First-principles data

two H trapped at one O vacancy in amorphous In–Ga–O with an In:Ga cation ratio of 1:5, mean over sites, Fermi level at the conduction band minimum, against ½O2 and ½H2 by HISS (remark: a learned potential made the glass; not checked against measurements) => defect formation energy, q = +2 5.04 eV, defect formation energy, q = 0 4.34 eV
Si–N bond-breaking reaction of Si(NHSiH$_3$)$_3$-NH$_2$ (a cluster representing silicon nitride) with HF and acetic acid in water, 3 further explicit waters, etchant at 1 mol/L, its parts already together, associative path by r²SCAN-D4/SMD//B3LYP-D4 (remark: this method missed its lab check; ωB97M-V's Si-N barriers are far below those from measured etch rates) => ΔG‡ at 25 °C (maximum rise in G from the reactants or any prior minimum) 30.7 kJ mol⁻¹, log₁₀(k$_{TST}$/s⁻¹) per bond (25 °C, [preassociated etchant] = 1 M) 7.4
monoclinic HfO$_2$, phosphorus on the oxygen site (P$_{O}$), charge +2, spin 1/2, on the O site with 3 Hf at a mean 2.08 Å, about C1 symmetry, nucleus: Hf with 6 O at 2.04 to 2.20 Å and 1 P at 2.50 Å, 2.5 Å from the atom with the most spin by DD-PBE0 on HSE06 geometries (remark: this charge is never the stable one; the isotropic part lacks core polarization) => isotropic hyperfine coupling constant of ¹⁷⁷Hf 9.19 MHz, dipolar ¹⁷⁷Hf hyperfine coupling constant T (A∥ = a$_{iso}$ + 2T) 4.72 MHz
gas-phase reaction FeCp(SiH3)(CO)2 → FeCp(SiH3)(CO) + CO by a collision-limit estimate on ωB97M-V//PBE0-D3(BJ) (remark: not checked against measurements; unsure, as CCSD(T) disagrees; a ground state's spin is unsure) => upper bound on log10(k∞/s⁻¹) at 200 °C 1.7, upper bound on log10(k∞/s⁻¹) at 300 °C 4.8, upper bound on log10(k∞/s⁻¹) at 400 °C 7.0
aqueous cleavage of the Sn-O bond of Sn(OH)3-OIn(OH)2(H2O) (a cluster model of an oxide of In, Ga, Zn or Sn, such as IGZO or ITO) by HF2⁻, 3 further explicit waters, etchant at 1 mol/L, a path on which the metal first binds the new group by LC-ωPBE-D3(BJ)/SMD//B3LYP-D4 (remark: this method missed its lab check; the metal has fewer neighbors than in many solids, so may react far more easily than its film; the metal may hold too few waters; ωB97M-V's barriers on metals are below measured ones; forms with a further bridge, which can be much lower, were left out) => ΔG‡ at 25 °C (maximum rise in G from the reactants or any prior minimum) 57.3 kJ mol⁻¹, log10 of the Eyring rate constant per bond (s⁻¹) at 25 °C and 1 M etchant 2.8
gas-phase dissociative electron attachment e⁻ + GaMe2(NSi2H6) → GaMe2⁻ + NSi2H6 by ωB97M-V//ωB97X-D3(BJ) (remark: not checked against measurements) => thermochemical threshold at 0 K 3.31 eV
Ga$_2$O$_3$ with an amorphous structure, H atom (of a hydroxyl; nearest O at 0.975 and 1.89 Å; its O has Ga at 1.95 Å (which has 5 O), Ga at 1.96 Å (5 O)) at interstitial H (charge +1; as a hydroxyl; nearest metals Ga at 2.3 Å, Ga at 2.4 Å, Ga at 2.5 Å, Ga at 2.7 Å and Ga at 3.1 Å) by LAK on r²SCAN geometries (remark: such values missed their lab check, which had only other elements; a learned potential made the glass) => ²H C_Q 0.255 MHz, electric-field-gradient (EFG) asymmetry η 0.10
amorphous In-Ga-Zn oxide (In:Ga:Zn = 1:4:1), O atom (bonded to 1 In and 2 Ga; 2.06 Å from the defect) at interstitial H (charge +1; as a hydroxyl; nearest metals Ga at 2.5 Å, Ga at 2.5 Å, Ga at 2.7 Å, Ga at 2.7 Å and Ga at 2.8 Å) by r²SCAN (remark: not checked against measurements; a learned potential made the glass; without the cell's charged background, about 0.2 eV higher per unit of positive charge; with the core hole its sign may differ) => O 1s binding energy shift without final-state effects, relative to the O average in the defect-free film 0.17 eV, initial-state O 1s core-level binding energy shift relative to the same atom in the defect-free structure 0.31 eV